First-principles data

Formula	Symmetry	Method	Volume [Å³/atom]
K4Sr3CdBi4	I-42m	DFT-r2SCAN	42.9